Task: estimate the LDA on r2SCAN+rVV10 geometries result for a free-standing (001) film of 6 cation layers cut from monoclinic (P21/c) ZrO2 (2×1 cell, bare, doped with 1 Ta for Zr and 1 N for O per 54 Å² cell, dopants in the second cation layer) (remark: not checked against measurements).
Answer: doping energy with monoclinic TaON as Ta reservoir and monoclinic ZrO$_{2}$ as product phase 0.571 eV per Ta and Δ(E$_{vac}$,near − E$_{vac}$,far) on doping (faces near to and far from the dopants) 0.24 eV

Q: What does LDA give for Ba-doped polar orthorhombic Hf$_{0.75}$Zr$_{0.25}$O$_{2}$ (Pca2₁) with Ba on 6.25% of cation sites and charge-compensating vacancies on 3.12% of O sites (cell and ions relaxed to zero stress, single Hf$_{23}$Zr$_{7}$Ba$_{2}$O$_{62}$ SQS cell, single-domain state, 1 along the long axis, 3 along P measured from the fluorite phase) (remark: not checked against measurements)?
A: The piezoelectric constant e$_{33}$ is -1.69 C m⁻², the piezoelectric constant e$_{31}$ is -1.21 C m⁻², the piezoelectric constant e$_{32}$ is -1.78 C m⁻², the piezoelectric constant e$_{15}$ is -0.19 C m⁻² and the piezoelectric constant e$_{24}$ is 0.53 C m⁻².

Q: What does HSE06 (partly with r2SCAN force constants) + T-matrix and Boltzmann transport give for the point defect Cu$_{Si}$ in 3C-SiC (charge state -1, 2 unpaired electrons, free-carrier scattering neglected) (remark: the same calculation in r2SCAN missed its lab check on dopants that give free carriers; the defect's scattering is probably a little low; leaves out scattering by the defect's spin or reorientation; may not be converged in the phonon mesh; rough, as it's largely extrapolated to long waves; rough, as its electronic state depends on the k-points)?
A: The phononic thermal conductivity at 300 K with 1 × 10²¹ defects per cubic centimetre is 42.1 W m-1 K-1.

Task: estimate the ωB97X-D3(BJ) result for the reactant complex of the gas-phase protolysis Ta(OH)2Cl3 + H2O → Ta(OH)3Cl2 + HCl (singlet).
Answer: Ta-Cl internuclear distance for the bond broken in going from reactants to products 2.37 angstrom, Mayer bond order of the reaction's scissile Ta–Cl bond 0.98, H-O internuclear distance for the bond broken in going from reactants to products 0.97 angstrom, Mayer bond order of the reaction's scissile H–O bond 0.95, d(Ta–O) for the bond formed by the reaction 2.31 angstrom and Ta-O MBO (bond formed on reaction) 0.37

Q: What does r2SCAN + transition-state theory with a kT/h prefactor give for a Si dangling bond (backed by two Si and one Ge, a centre of the Pb family) near the interface of SiO$_{2}$/Si$_{0.5}$Ge$_{0.5}$(001) strained to Si (0.9 Å into the Si0.5Ge0.5 from interface 1, total charge 0, reaction: Si-H → H in one of that atom's back bonds) (remark: one path at one site in one model; the same calculation in HSE06 missed its lab check)?
A: The log₁₀ of the forward reaction rate (s⁻¹) including zero-point energy at 125 °C is -8.4 and the log₁₀ of the forward reaction rate (s⁻¹) including zero-point energy at 400 °C is 0.5.

Task: estimate the r²SCAN result for an O atom (bonded to 2 Ga and 2 Zn; 3.30 Å from the defect) at an O vacancy (charge +2; the missing O was bonded to 1 In, 1 Ga and 2 Zn; nearest metals Zn at 2.2 Å, Zn at 2.4 Å, Ga at 2.5 Å, In at 2.6 Å and Ga at 3.5 Å) in a-InGaZnO$_{4}$ (remark: not checked against measurements; a learned potential made the glass; without the cell's charged background, about 0.2 eV higher per unit of positive charge; with the core hole its sign may differ).
Answer: O 1s XPS binding energy shift (initial-state approximation) referenced to the mean of all O sites in the defect-free film 0.31 eV and initial-state O 1s core-level binding energy shift relative to the same atom in the defect-free structure 0.06 eV

Task: estimate the r2SCAN+rVV10 result for the band of the symmetric Mo-O stretch of O bonded to Ga and Mo (mixed with the Ga-O stretch of O bonded to Ga and Mo; one mode per cell) at the reacting site after the step MoO2Cl2 → MoO2Cl* + Cl* on pristine (010) face of beta-Ga$_{2}$O$_{3}$ (computational cell 1.4 nm² in area) (remark: other bonds also changed, which the equation doesn't show; the product may have lower forms).
Answer: average bond length for the stretching mode 1.799 angstrom, k$_{∥}$ (Cartesian, interatomic, along the bond) 28.7 eV/Å² and participation of the named motion in the band 77 %

Task: estimate the r2SCAN with HSE06 band edges result for the point defect Rh$_{Sc}$ in cubic Sc$_{2}$O$_{3}$ (space group Ia$\bar{3}$) (Wyckoff 8a site with 6 O neighbours, mean distance 2.12 Å, under the most favourable growth conditions, Δμ_Rh = 0 eV and Δμ_Sc = -7.41 eV relative to the elemental phases) (remark: not checked against measurements).
Answer: energy of formation for net charge +3 with the electron chemical potential at the VBM -3.16 eV, energy of formation for net charge +2 with the electron chemical potential at the VBM -2.67 eV, energy of formation for net charge +1 with the electron chemical potential at the VBM -1.58 eV, energy of formation for net charge 0 with the electron chemical potential at the VBM 0.22 eV, energy of formation for net charge -1 with the electron chemical potential at the VBM 4.33 eV and energy of formation for net charge -2 with the electron chemical potential at the VBM 8.68 eV